1. Tl3SeF [P21/m]: PET-MAD-S 1.6 (machine-learned potential) shear modulus (VRH average) 4.52 GPa, isotropic Young's modulus in the Voigt–Reuss–Hill (VRH) scheme 12.39 GPa, isotropic Poisson ratio (VRH) 0.369, polycrystalline longitudinal sound velocity 1.634 km s⁻¹, transverse elastic wave velocity in the polycrystal 0.744 km s⁻¹, elastic-constant Debye temperature T_D 81.36 K
2. ordered HgS0.5Se0.5 [I-42d]: PET-OMAD-S (machine-learned potential) shear modulus (VRH average) 14.05 GPa, isotropic Young's modulus in the Voigt–Reuss–Hill (VRH) scheme 38.77 GPa, c11 63.21 GPa, c12 48.93 GPa, c13 49.07 GPa, c33 63.49 GPa
3. K2CuSb [Cmcm]: DFT-PBEsol shear modulus (VRH average) 8.96 GPa, isotropic Young's modulus in the Voigt–Reuss–Hill (VRH) scheme 23.31 GPa, isotropic Poisson ratio (VRH) 0.301, polycrystalline longitudinal sound velocity 3.011 km s⁻¹, transverse elastic wave velocity in the polycrystal 1.606 km s⁻¹, elastic-constant Debye temperature T_D 169.2 K
4. AgCu5 [Amm2]: MACE-MPA-0 (machine-learned potential) shear modulus (VRH average) 38.24 GPa, isotropic Young's modulus in the Voigt–Reuss–Hill (VRH) scheme 103.7 GPa, isotropic Poisson ratio (VRH) 0.356, polycrystalline longitudinal sound velocity 4.363 km s⁻¹, transverse elastic wave velocity in the polycrystal 2.065 km s⁻¹, elastic-constant Debye temperature T_D 293.2 K
5. Nb5AlSn2 [I4/mcm]: PET-OMat-S (machine-learned potential) shear modulus (VRH average) 63.23 GPa, isotropic Young's modulus in the Voigt–Reuss–Hill (VRH) scheme 166.2 GPa, c11 266.9 GPa, c12 92.74 GPa, c13 95.56 GPa, c33 238.6 GPa
6. Sr2YScAg2S2Se4 [C2/m]: PET-OMat-S (machine-learned potential) shear modulus (VRH average) 26.38 GPa, isotropic Young's modulus in the Voigt–Reuss–Hill (VRH) scheme 67.29 GPa, max. Γ phonon freq. (computed cell) 257.9 1/cm, enthalpy of mixing ΔH_mix from the Cmcm end members SrYAgSSe2 and SrScAgSSe2 1.193 meV per atom, isotropic Poisson ratio (VRH) 0.275, polycrystalline longitudinal sound velocity 4.045 km s⁻¹
7. Sc2Ag3Ga2 [Cmmm]: MACE-MPA-0 (machine-learned potential) shear modulus (VRH average) 31.62 GPa, isotropic Young's modulus in the Voigt–Reuss–Hill (VRH) scheme 83.09 GPa, isotropic Poisson ratio (VRH) 0.314, polycrystalline longitudinal sound velocity 4.064 km s⁻¹, transverse elastic wave velocity in the polycrystal 2.116 km s⁻¹, elastic-constant Debye temperature T_D 266.2 K
8. Au4Cu4Ge [I4/mmm]: PET-MAD-S 1.6 (machine-learned potential) shear modulus (VRH average) 20.10 GPa, isotropic Young's modulus in the Voigt–Reuss–Hill (VRH) scheme 57.22 GPa, c11 143.1 GPa, c12 107.9 GPa, c13 121.0 GPa, c33 138.6 GPa
9. LaCu3P2 [C2/m]: MACE-MPA-0 (machine-learned potential) shear modulus (VRH average) 42.53 GPa, isotropic Young's modulus in the Voigt–Reuss–Hill (VRH) scheme 111.3 GPa, isotropic Poisson ratio (VRH) 0.308, polycrystalline longitudinal sound velocity 4.822 km s⁻¹, transverse elastic wave velocity in the polycrystal 2.538 km s⁻¹, elastic-constant Debye temperature T_D 332.5 K
10. BaZn2Sb2 [P4/nmm]: PET-OMat-S (machine-learned potential) shear modulus (VRH average) 13.39 GPa, isotropic Young's modulus in the Voigt–Reuss–Hill (VRH) scheme 36.44 GPa, c11 59.67 GPa, c12 42.67 GPa, c13 30.10 GPa, c33 66.92 GPa
11. ordered MnGaAl0.25In0.75 [Imm2]: DFT (r2SCAN) (remark: not the ground state; doubtful) shear modulus (VRH average) 38.84 GPa, isotropic Young's modulus in the Voigt–Reuss–Hill (VRH) scheme 96.13 GPa, max. Γ phonon freq. (computed cell) 327.0 1/cm, enthalpy of mixing ΔH_mix from the Amm2 end members MnGaAl and MnGaIn 5.928 meV per atom, isotropic Poisson ratio (VRH) 0.237, polycrystalline longitudinal sound velocity 4.192 km s⁻¹
12. ordered AlTe0.25S0.75 [Pm-3m]: PET-OMat-S (machine-learned potential) shear modulus (VRH average) 27.58 GPa, isotropic Young's modulus in the Voigt–Reuss–Hill (VRH) scheme 72.99 GPa, max. Γ phonon freq. (computed cell) 331.5 1/cm, isotropic Poisson ratio (VRH) 0.323, polycrystalline longitudinal sound velocity 5.515 km s⁻¹, transverse elastic wave velocity in the polycrystal 2.817 km s⁻¹
13. CsLiCdSe2 [I-4m2]: PET-OMAD-S (machine-learned potential) shear modulus (VRH average) 14.76 GPa, isotropic Young's modulus in the Voigt–Reuss–Hill (VRH) scheme 36.69 GPa, c11 51.36 GPa, c12 10.19 GPa, c13 13.80 GPa, c33 36.97 GPa
14. Zr3Ti2Al3 [C2]: EAM (force field) shear modulus (VRH average) 16.33 GPa, isotropic Young's modulus in the Voigt–Reuss–Hill (VRH) scheme 46.05 GPa, max. Γ phonon freq. (computed cell) 253.1 1/cm, enthalpy of mixing ΔH_mix from the Fmmm end members Ti5Al3 and Zr5Al3 -29.64 meV per atom, isotropic Poisson ratio (VRH) 0.410, polycrystalline longitudinal sound velocity 4.792 km s⁻¹
15. SiTe [Cmc2_1]: MACE-MPA-0+D3(BJ) (machine-learned potential) shear modulus (VRH average) 15.92 GPa, isotropic Young's modulus in the Voigt–Reuss–Hill (VRH) scheme 40.18 GPa, isotropic Poisson ratio (VRH) 0.262
16. Mn3Co5Ni2 [P4/mmm]: DFT-PBEsol (remark: not the ground state) shear modulus (VRH average) 127.9 GPa, isotropic Young's modulus in the Voigt–Reuss–Hill (VRH) scheme 324.5 GPa, c11 424.4 GPa, c12 62.05 GPa, c13 194.5 GPa, c33 363.3 GPa
17. La3Y2LuO9 [P3m1]: DFT-PBEsol shear modulus (VRH average) 37.66 GPa, isotropic Young's modulus in the Voigt–Reuss–Hill (VRH) scheme 101.0 GPa, c11 134.2 GPa, c12 84.85 GPa
18. ZrNiIr [Imma]: PET-OMat-S (machine-learned potential) shear modulus (VRH average) 85.81 GPa, isotropic Young's modulus in the Voigt–Reuss–Hill (VRH) scheme 225.3 GPa, max. Γ phonon freq. (computed cell) 314.7 1/cm, isotropic Poisson ratio (VRH) 0.313, polycrystalline longitudinal sound velocity 5.073 km s⁻¹, transverse elastic wave velocity in the polycrystal 2.648 km s⁻¹
19. ScBiSe3 [Cm]: SevenNet-0+D3(BJ) (machine-learned potential) shear modulus (VRH average) 13.33 GPa, isotropic Young's modulus in the Voigt–Reuss–Hill (VRH) scheme 34.99 GPa, c11 68.66 GPa, c12 25.69 GPa, c13 18.34 GPa, c33 35.45 GPa
20. PtPd2Ge4 [R-3m]: PET-MAD-S 1.6 (machine-learned potential) shear modulus (VRH average) 32.39 GPa, isotropic Young's modulus in the Voigt–Reuss–Hill (VRH) scheme 88.59 GPa, c11 142.7 GPa, c12 95.36 GPa, c13 83.13 GPa, c33 202.0 GPa
21. In4AsNSb2 [Pm]: DFT-PBEsol shear modulus (VRH average) 20.41 GPa, isotropic Young's modulus in the Voigt–Reuss–Hill (VRH) scheme 54.54 GPa, max. Γ phonon freq. (computed cell) 487.2 1/cm, enthalpy of mixing ΔH_mix from the Pmc21 end members In2AsSb and In2NSb 42.55 meV per atom, isotropic Poisson ratio (VRH) 0.336, empirically predicted hardness H_V 3.083 GPa
22. ordered Cd0.25Hg0.75S0.5Se0.5 [Amm2]: Stillinger-Weber (force field) shear modulus (VRH average) 24.55 GPa, isotropic Young's modulus in the Voigt–Reuss–Hill (VRH) scheme 64.64 GPa, max. Γ phonon freq. (computed cell) 346.6 1/cm, isotropic Poisson ratio (VRH) 0.317, polycrystalline longitudinal sound velocity 3.532 km s⁻¹, transverse elastic wave velocity in the polycrystal 1.829 km s⁻¹
23. Ta4V4Pd [Cm]: PET-OMat-S (machine-learned potential) shear modulus (VRH average) 49.03 GPa, isotropic Young's modulus in the Voigt–Reuss–Hill (VRH) scheme 135.0 GPa, max. Γ phonon freq. (computed cell) 250.6 1/cm, enthalpy of mixing ΔH_mix from the I4/mmm end members Ta8Pd and V8Pd 35.87 meV per atom, isotropic Poisson ratio (VRH) 0.377, polycrystalline longitudinal sound velocity 4.538 km s⁻¹
24. In6NP3As2 [Cm]: GFN1-xTB (tight binding) shear modulus (VRH average) 18.92 GPa, isotropic Young's modulus in the Voigt–Reuss–Hill (VRH) scheme 51.25 GPa, isotropic Poisson ratio (VRH) 0.354, empirically predicted hardness H_V 2.857 GPa